Relaxed structures from a DFT study of interstitial O in Al7BN8 (Cm)

They can include metastable forms and reference structures, such as a clean host or a free molecule. Learned potentials proposed many of the starting structures, and made any amorphous part.

A periodic cell (Al42B6N48O, charge -2), relaxed in r2SCAN with forces of up to 0.43 eV/Å left:
97
Lattice="9.7657 0 0.0055 4.8829 -9.1373 0.0027 -0.0177 0 -10.5579" pbc="T T T"
Al 4.911 -9.084 -10.533
N 8.027 -9.065 -10.505
Al 9.906 -9.099 -10.515
Al 5.077 -6.062 -10.548
N 12.95 -6.058 -10.514
N 8.03 -3.055 -10.492
Al 4.912 -3.025 -10.531
Al 9.917 -3.013 -10.518
Al 9.648 -6.051 -10.421
N 5.549 -7.594 -9.621
N 10.438 -7.59 -9.639
Al 7.478 -7.488 -9.556
Al 12.284 -7.548 -9.621
Al 2.531 -4.566 -9.63
Al 7.457 -4.647 -9.629
N 5.556 -4.521 -9.611
N 10.461 -4.513 -9.648
N 5.499 -1.518 -9.619
Al 7.382 -1.532 -9.621
N 10.38 -1.458 -9.619
Al 2.502 -1.441 -9.626
N 8.47 -5.952 -8.654
Al 9.697 -7.499 -7.904
Al 9.722 -4.649 -7.92
Al 5.01 -7.602 -7.845
N 12.854 -7.444 -7.776
N 3.088 -4.685 -7.78
Al 5.003 -4.526 -7.837
N 3.009 -1.481 -7.782
N 7.892 -1.519 -7.774
Al 9.806 -1.544 -7.839
Al 4.917 -1.437 -7.84
N 7.817 -8.027 -7.667
O 7.811 -4.014 -7.651
Al 7.451 -6.22 -7.103
N 10.392 -9.044 -6.995
Al 12.234 -9.036 -6.964
N 5.607 -6.056 -7.008
N 10.663 -6.069 -6.986
B 12.246 -6.068 -6.99
Al 2.458 -3.092 -6.977
N 10.367 -3.097 -7.006
N 5.667 -2.938 -6.978
N 0.769 -0.05 -6.976
B 2.419 -0.102 -6.961
B 7.297 -2.848 -6.942
N 12.785 -6.064 -5.359
N 7.851 -2.944 -5.361
Al 9.75 -9.096 -5.272
Al 4.91 -6.06 -5.295
N 8.038 -6.055 -5.336
Al 9.923 -6.063 -5.268
Al 9.751 -3.028 -5.273
N 2.972 -0.042 -5.338
Al 4.983 -9.13 -5.241
N 12.873 -9.093 -5.221
N 3.103 -3.031 -5.235
Al 4.978 -2.991 -5.245
N 5.502 -7.569 -4.378
Al 7.389 -7.572 -4.424
Al 7.382 -4.551 -4.434
N 5.499 -4.548 -4.38
N 10.383 -7.6 -4.333
Al 12.259 -7.601 -4.337
Al 2.496 -4.523 -4.345
N 10.384 -4.521 -4.338
Al 2.481 -1.547 -4.323
N 5.484 -1.456 -4.329
N 10.365 -1.534 -4.329
Al 7.365 -1.44 -4.319
Al 4.954 -7.596 -2.595
N 7.924 -7.483 -2.607
N 7.924 -4.633 -2.612
Al 9.838 -4.564 -2.554
Al 4.957 -4.521 -2.596
N 12.806 -7.71 -2.498
Al 9.839 -7.554 -2.55
N 3.043 -4.411 -2.506
N 3.044 -1.623 -2.486
Al 4.96 -1.5 -2.55
Al 9.845 -1.482 -2.549
N 7.929 -1.365 -2.481
N 5.672 -6.058 -1.804
B 7.33 -6.072 -1.822
N 5.56 -9.096 -1.711
Al 7.405 -9.074 -1.681
N 10.603 -9.107 -1.72
B 12.24 -9.112 -1.687
N 10.42 -6.057 -1.651
Al 12.263 -6.059 -1.653
B 2.479 -3.009 -1.694
N 5.563 -3.023 -1.706
Al 7.407 -3.047 -1.682
N 10.603 -3.01 -1.723
N 7.799 -6.068 -0.399
N 12.792 -9.115 -0.103
N 3.033 -3.002 -0.111
